Simulation summary

aqueous [Co(NH2OH)3(H2O)3]²⁺, octahedral, quartet, ligand bound by 1 O on N and 2 amine N, protonated at O on N ×2 and amine N; ligand, in any protonation state: hydroxylamine / B3LYP-D4/C-PCM with no outer waters / O-H bond length of the most positive H: 0.971 Å / zero-point energy: 536.0 kJ/mol / coordination number of Co: 6
[Mo(C6H6O7)(OH)2(H2O)] species in an aqueous medium, distorted octahedral, triplet, ligand bound by 1 alcohol OH and 2 carboxyl O, protonated at carboxyl O and coordinated alcohol O; ligand, in any protonation state: citrate / B3LYP-D4/C-PCM with no outer waters / O-H bond length of the most positive H: 0.973 Å / zero-point energy: 480.2 kJ/mol / coordination number of Mo: 6
aqueous [Cu(H2PO4)3(H2O)2]⁻, square pyramidal, doublet, ligand bound by 3 phosphoryl O, protonated at phosphoryl O ×6; ligand, in any protonation state: phosphate / B3LYP-D4/C-PCM with no outer waters / O-H bond length of the most positive H: 0.972 Å / zero-point energy: 435.9 kJ/mol / coordination number of Cu: 5
Ti(C2H3O2)2(OH)3⁻ (aq), distorted octahedral, singlet, ligand bound by 3 carboxyl O; ligand, in any protonation state: acetate / B3LYP-D4/C-PCM with no outer waters / O-H bond length of the most positive H: 0.969 Å / zero-point energy: 365.9 kJ/mol / coordination number of Ti: 6
aqueous-phase [Ce(NCS)(H2O)7]2+, dodecahedral, doublet, ligand bound by 1 N; ligand, in any protonation state: thiocyanate / B3LYP-D4/C-PCM with no outer waters / O-H bond length of the most positive H: 0.971 Å / zero-point energy: 457.7 kJ/mol / coordination number of Ce: 8
aqueous [Hg(C2HO4)(H2O)5]⁺, octahedral, singlet, ligand bound by 1 carboxyl O, protonated at carboxyl O; ligand, in any protonation state: oxalate / B3LYP-D4/C-PCM with no outer waters / O-H bond length of the most positive H: 0.972 Å / zero-point energy: 411.2 kJ/mol / coordination number of Hg: 6
[Ta(C5H8NO4)(OH)4(H2O)] species in an aqueous medium, octahedral, singlet, ligand bound by 1 carboxyl O, protonated at amine N; ligand, in any protonation state: L-glutamate / B3LYP-D4/C-PCM with no outer waters / O-H bond length of the most positive H: 0.971 Å / zero-point energy: 572.9 kJ/mol / coordination number of Ta: 6
Co(C3H2O4)2(H2O)2⁻ (aq), octahedral, singlet, ligand bound by 4 carboxyl O; ligand, in any protonation state: malonate / B3LYP-D4/C-PCM with no outer waters / O-H bond length of the most positive H: 0.973 Å / zero-point energy: 426.5 kJ/mol / coordination number of Co: 6
[Hg(NH2OH)(OH)(H2O)2]⁺(aq), distorted seesaw, singlet, ligand bound by 1 amine N, protonated at O on N; ligand, in any protonation state: hydroxylamine / B3LYP-D4/C-PCM with no outer waters / O-H bond length of the most positive H: 0.976 Å / zero-point energy: 266.5 kJ/mol / coordination number of Hg: 4
Sn(C3H2O4)(OH)3(H2O)⁻ (aq), distorted octahedral, singlet, ligand bound by 2 carboxyl O; ligand, in any protonation state: malonate / B3LYP-D4/C-PCM with no outer waters / O-H bond length of the most positive H: 0.973 Å / zero-point energy: 307.9 kJ/mol / coordination number of Sn: 6
[Cu(C8H4O4)(H2O)5] species in an aqueous medium, octahedral, doublet, ligand bound by 1 carboxyl O; ligand, in any protonation state: phthalate / B3LYP-D4/C-PCM with no outer waters / O-H bond length of the most positive H: 0.972 Å / zero-point energy: 603.4 kJ/mol / coordination number of Cu: 6
[Ba(C5H7O2)(OH)(H2O)7] species in an aqueous medium, distorted bicapped square antiprismatic, singlet, ligand bound by 2 carbonyl O; ligand, in any protonation state: acetylacetonate / B3LYP-D4/C-PCM with no outer waters / O-H bond length of the most positive H: 0.970 Å / zero-point energy: 761.2 kJ/mol / coordination number of Ba: 10.0
[Ir(C2O4)(H2O)4]⁺(aq), octahedral, singlet, ligand bound by 2 carboxyl O; ligand, in any protonation state: oxalate / B3LYP-D4/C-PCM with no outer waters / O-H bond length of the most positive H: 0.974 Å / zero-point energy: 342.6 kJ/mol / coordination number of Ir: 6
[TiO(C2H4NO2)2(OH)2]²⁻ dianion in the aqueous phase, distorted octahedral, singlet, ligand bound by 2 amine N and 1 carboxyl O; ligand, in any protonation state: glycinate / B3LYP-D4/C-PCM with no outer waters / O-H bond length of the most positive H: 0.968 Å / zero-point energy: 440.0 kJ/mol / coordination number of Ti: 6
[Ru(C2H4NO2)2(H2O)2] species in an aqueous medium, octahedral, singlet, ligand bound by 2 amine N and 2 carboxyl O; ligand, in any protonation state: glycinate / B3LYP-D4/C-PCM with no outer waters / O-H bond length of the most positive H: 0.970 Å / zero-point energy: 504.3 kJ/mol / coordination number of Ru: 6
aqueous-phase [Au(C2H8N2)(OH)(H2O)]2+, square planar, singlet, ligand bound by 2 amine N; ligand, in any protonation state: ethylenediamine / B3LYP-D4/C-PCM with no outer waters / O-H bond length of the most positive H: 0.977 Å / zero-point energy: 410.9 kJ/mol / coordination number of Au: 4
Ce(P2O7)(H2O)6⁻ (aq), square antiprismatic, doublet, ligand bound by 2 phosphoryl O; ligand, in any protonation state: pyrophosphate / B3LYP-D4/C-PCM with no outer waters / O-H bond length of the most positive H: 0.970 Å / zero-point energy: 453.1 kJ/mol / coordination number of Ce: 8
[Ge(C6H5O3)(OH)5]²⁻ dianion in the aqueous phase, octahedral, singlet, ligand bound by 1 phenolic O; ligand, in any protonation state: maltolate / B3LYP-D4/C-PCM with no outer waters / O-H bond length of the most positive H: 0.967 Å / zero-point energy: 441.6 kJ/mol / coordination number of Ge: 6
[WOCl(OH)4]²⁻ dianion in the aqueous phase, octahedral, doublet / B3LYP-D4/C-PCM with no outer waters / O-H bond length of the most positive H: 0.971 Å / zero-point energy: 143.1 kJ/mol / coordination number of W: 6
[Pt(C2H3O2)2(H2O)2] species in an aqueous medium, square planar, singlet, ligand bound by 2 carboxyl O; ligand, in any protonation state: acetate / B3LYP-D4/C-PCM with no outer waters / O-H bond length of the most positive H: 0.973 Å / zero-point energy: 402.9 kJ/mol / coordination number of Pt: 4
[Bi(SO4)(OH)(H2O)5] species in an aqueous medium, distorted pentagonal bipyramidal, singlet, ligand bound by 1 sulfuryl O; ligand, in any protonation state: sulfate / B3LYP-D4/C-PCM with no outer waters / O-H bond length of the most positive H: 0.972 Å / zero-point energy: 392.9 kJ/mol / coordination number of Bi: 7
[Ba(C2H3O2)(OH)(H2O)4] species in an aqueous medium, roughly capped trigonal prismatic, singlet, ligand bound by 2 carboxyl O; ligand, in any protonation state: acetate / B3LYP-D4/C-PCM with no outer waters / O-H bond length of the most positive H: 0.970 Å / zero-point energy: 403.2 kJ/mol / coordination number of Ba: 7
aqueous [Al(C8H4O4)(H2O)4]⁺, octahedral, singlet, ligand bound by 2 carboxyl O; ligand, in any protonation state: phthalate / B3LYP-D4/C-PCM with no outer waters / O-H bond length of the most positive H: 0.972 Å / zero-point energy: 551.9 kJ/mol / coordination number of Al: 6
[Zr(C3H6NO3)(OH)3(H2O)] species in an aqueous medium, distorted octahedral, singlet, ligand bound by 1 amine N and 1 carboxyl O, protonated at alcohol O; ligand, in any protonation state: L-serinate / B3LYP-D4/C-PCM with no outer waters / O-H bond length of the most positive H: 0.970 Å / zero-point energy: 430.5 kJ/mol / coordination number of Zr: 6